Computed values

Calculations on a free-standing 2D crystal of Zr4S4TeSe3 with DFT-PBEsol yield an ionization energy of 5.39 eV.